Q: What does ωB97M-V//ωB97X-D3(BJ) give for the gas-phase reaction ZrCl2Br2⁻ → ZrClBr2 + Cl⁻ (remark: not checked against measurements)?
A: The dissociation energy (T = 0 K) is 3.07 eV.

Task: estimate the LDA result for gadolinium-doped wurtzite GaN (33.3% of cation sites) ((0001) film at 0% biaxial strain, one quasi-random Ga32Gd16N48 cell) (remark: the same calculation in r2SCAN+rVV10 missed its lab check).
Answer: ε∞ perpendicular to c 6.75 and high-frequency dielectric constant parallel to the c axis 6.77

Task: estimate the r2SCAN+rVV10 result for P42/nmc tetragonal Hf0.5Zr0.5O2, Cr on 6.25% of cation sites, compensating O vacancies on 1.56% of O sites (stress-free, one quasi-random Hf15Zr15Cr2O63 cell) (remark: not checked against measurements; the tetragonal cell is distorted, and is tetragonal only on average).
Answer: mean optical dielectric constant 4.91

Task: estimate the r2SCAN+SOC + a Boltzmann size-effect model result for YMgCu4 (space group F-43m) (averaged over orientations, single crystal with fully diffuse surfaces) (remark: not checked against measurements; its bulk resistivity comes from a calculation that missed its lab check).
Answer: 295 K resistivity of a 5 nm-thick film 26.4 uOhm cm, 295 K resistivity of a 10 nm-thick film 19.9 uOhm cm, 295 K resistivity of a 20 nm-thick film 16.5 uOhm cm and 295 K resistivity of a 50 nm-thick film 14.5 uOhm cm

Q: What does r2SCAN give for a Zn atom (bonded to 4 O; 3.95 Å from the defect) at interstitial H (charge -1; as a hydroxyl; nearest metals Zn at 2.5 Å, Ga at 2.9 Å, In at 2.9 Å, Ga at 2.9 Å and In at 3.0 Å) in amorphous In-Ga-Zn oxide (In:Ga:Zn = 3:1:2) (remark: not checked against measurements; a learned potential made the glass; it may ionize in a larger cell; metals trap two of the electrons, and in HSE06 such forms are almost never as stable as charge +1; without the cell's charged background, about 0.2 eV higher per unit of positive charge; with the core hole its sign may differ)?
A: The initial-state zinc 1s core-electron binding energy minus its mean value in the film without defects is 0.04 eV and the Zn 1s binding energy shift in the initial-state approximation, relative to the same atom without the defect is 0.31 eV.

Q: What does r2SCAN with semicore states give for an O atom (bonded to 3 In and 1 Ga at 2.01 to 2.35 Å) in amorphous phase of InGaZnO4 (3 K/ps quench) (defect-free, quenched sample 5) (remark: such values missed their lab check; a learned potential made the glass)?
A: The electric quadrupole coupling constant C_Q of the O-17 nucleus is -2.21 MHz.

Task: estimate the LAK on r2SCAN geometries result for an In atom (neighbours O at 2.07, 2.08, 2.23, 2.25, 2.43 and 2.59 Å; nearest metal In at 3.29 Å; 5.42 Å from the defect) at an O vacancy (charge +1; the missing O was bonded to 3 In; nearest metals In at 1.8 Å, In at 2.3 Å, In at 3.4 Å, In at 3.6 Å and In at 3.7 Å) in non-crystalline In-Zn oxide of metal composition In:Zn = 2:1 (remark: a learned potential made the glass; it may ionize in a larger cell; this form is never the stable one in HSE06).
Answer: spin-up minus spin-down s-electron count in the atomic PAW sphere 0.003 electrons, np↑ − np↓ within the atomic PAW sphere 0.003 electrons and d-orbital spin population in the atom's PAW sphere 0.001 electrons

Q: What does RPBE//rev-vdW-DF2 give for the reaction Ni(CO)4* → Ni(CO)3* + CO* on Al/Ni-terminated NiAl(110) precovered with 2.1 C2H5 per nm² (0.94 nm² cell) (remark: no saddle was found on the path; the top lies below the separated reactants or products)?
A: The highest energy on the proposed pathway, relative to the vapour-phase reactant is 0.08 eV.

Q: What does PBEsol + dilute-defect thermodynamics give for hexagonal VSi2 (space group No. 180) (0.2 at.% excess Si) (remark: the same calculation in r2SCAN missed its lab check on diffusion in compounds)?
A: The Q_eff(V_Si, ⟂ c, 300 °C) = E_f + Em is 3.83 eV and the basal-plane apparent activation energy for diffusion by the Si interstitial mechanism at 300 °C, formation plus migration is 4.40 eV.

Q: What does HSE06 give for a Ti interstitial defect in monoclinic HfO2 (space group No. 14) (charge +1, spin 1/2, about Ci symmetry, nucleus: Hf with 7 O at 2.03 to 2.25 Å, 4.95 Å from the atom with the most spin, mean of 2 alike) (remark: hardly checked against measurements for such a metal; the isotropic part lacks core polarization)?
A: The ¹⁷⁷Hf A-tensor eigenvalue of smallest magnitude is 3.51 MHz, the hafnium-177 hyperfine interaction tensor eigenvalue with the middle absolute value is 3.72 MHz and the hafnium-177 hyperfine interaction tensor eigenvalue farthest from zero is 4.62 MHz.

Q: What does PBEsol ΔSCF on r2SCAN geometries give for Al on Si's site next to interstitial Cu in diamond cubic Si (space group Fd-3m) (charge 0, atom: Cu with 1 Al at 2.37 Å and 9 Si at 2.48 to 2.85 Å, part of the defect) (remark: such values missed their lab check, which had only other elements; one k-point can split like atoms by about 0.3 eV)?
A: The Cu 2p core-level shift with respect to the copper interstitial in the +1 charge state is -0.52 eV.

Q: What does ωB97M-V/C-PCM//B3LYP-D4 give for the breaking of the Si–O bond by an aqueous OH⁻ ion in a Si(NH2)(OH)2-OSiH3 cluster representing silicon oxynitride (3 further explicit waters, etchant at 1 mol/L, associative path) (remark: this method missed its lab check)?
A: The activation free energy at 25 °C (largest rise from the reactants or any earlier minimum) is 43.4 kJ/mol and the log10 of the Eyring rate constant per bond (s⁻¹) at 25 °C and 1 M etchant is 5.2.

Task: estimate the HSE06 result for wurtzite AlN with 12.5% Zn on the cation sublattice compensated by V_N on 4.17% of N sites (stress-free, one quasi-random Al42Zn6N46 cell) (remark: the same calculation in r2SCAN+rVV10 missed its lab check).
Answer: electromechanical coupling factor kt² 7.0 %

Q: What does HSE06 on r2SCAN+rVV10 geometries give for a free-standing Hf0.5Zr0.5O2 slab (parent phase: polar orthorhombic Pca21, orientation: (011), cation layers: 8) (polar axis c, Hf and Zr in alternate planes, in-plane lattice relaxed, with areas as cut, with 1 × (OH⁻ added on the positive face and H⁺ added on the negative face) per 37 Å² cell) (remark: not checked against measurements; sensitive to the arrangement of H)?
A: The E_vac(P+ face) − E_vac(P− face) is 1.16 eV.

Task: estimate the PBE0-D3(BJ)//ωB97X-D3(BJ) result for the gas-phase dissociative ionization e⁻ + HfCp(OMe)2 → Hf(OMe)2 + Cp⁺ + 2 e⁻ (remark: not checked against measurements).
Answer: minimum energy thermochemically required for the reaction at 0 K 12.50 eV

Task: estimate the rev-vdW-DF2 result for ferromagnetic Co(0001) with one Co atom at a depth of 1.9 Å replaced by Hf.
Answer: Δz of Hf from the topmost clean-surface atoms (positive outward) -1.86 Å, Hf offset from the lattice site 0.09 Å, shortest Hf–Co distance 2.54 Å, net charge on hafnium (Bader partitioning) 1.28 e, change in the slab's magnetic moment -4.5 μB and maximal displacement magnitude among host atoms 0.22 Å